Simulation summary

| Compound | Space group | Functional | Remark | In<sub>3</sub>Ga<sub>2</sub>P<sub>3</sub>As<sub>2</sub>–In<sub>3</sub>Ga<sub>2</sub>P<sub>3</sub>Sb<sub>2</sub> mixing energy (Cm endmembers as reference) [meV per atom] |
|---|---|---|---|---|
| In6Ga4P6Sb3As | Pm | PBEsol | doubtful: it includes the strain energy of another functional's geometry | -1.570 |